First-principles data

cubic Ca3Ag8 (space group Im-3m) was studied in r²SCAN (remark: metallic, and in good metals electrons carry most of the heat), where its bulk/shear modulus ratio equals 2.76, its longitudinal wave velocity equals 3.53 km/s, its v_t equals 1.74 km/s, its mean sound velocity v_m equals 1.96 km/s, its Θ_D equals 207 K and its lower limit of lattice thermal conductivity equals 0.49 W/m-K.
Within r²SCAN, rhombohedral ZnZrO3 (zinc zirconate) (space group R-3c) is found to have a bulk/shear modulus ratio of 2.39, a longitudinal wave velocity of 7.32 km/s, a v_t of 3.80 km/s, a mean sound velocity v_m of 4.25 km/s, a Θ_D of 552 K and a lower limit of lattice thermal conductivity of 1.6 W/m-K.